[transition-state theory on rev-vdW-DF2//r2SCAN+rVV10] OH-terminated α-cristobalite SiO2(101), 4.9 single SiOH/nm², reaction O-GaEt2* + NH3 → O-GaEt(NH2)* + C2H6 (co-reactant's ligand exchange; following O-H* + GaEt3 → O-GaEt2* + C2H6; the grafted Ga is bonded to one O and one OH of the surface), cell cross-section 1.63 nm² parallel to the surface (remark: r2SCAN+rVV10 missed its lab check on barriers): log10(rate/s⁻¹) per free site from the gas at 1 Torr, 200 °C = -0.4, log10(rate/s⁻¹) per free site from the gas at 1 Torr, 300 °C = -0.1, log10(rate/s⁻¹) per free site from the gas at 1 Torr, 400 °C = 0.2, log10 of the rate constant in s⁻¹ from the adsorbed state at 100 °C = -1.9, log10 of the rate constant in s⁻¹ from the adsorbed state at 200 °C = 1.0, log10 of the rate constant in s⁻¹ from the adsorbed state at 300 °C = 2.9
[transition-state theory on ωB97M-V//r2SCAN+rVV10 with a CCSD(T) cluster correction] Si(111) terminated with one H per outermost Si atom, etch step (*Si)2SiCl2 + HCl(g) → (*Si)SiCl3 + *SiH (HCl breaking the Si-Si back bond; once the site has reacted with 1 HCl), simulation cell with a 1.15 nm² cross-section parallel to the surface (remark: r2SCAN+rVV10 missed its lab check on barriers): log10(rate/s⁻¹) per free site, from the gas at 1 Torr and 25 °C = -28.3, log10(rate/s⁻¹) per free site, from the gas at 1 Torr and 250 °C = -15.0, log10(rate/s⁻¹) per free site, from the gas at 1 Torr and 600 °C = -7.7, log10 of the rate constant (s⁻¹) from the adsorbed state at 25 °C = -21.8, log10 of the rate constant (s⁻¹) from the adsorbed state at 250 °C = -7.4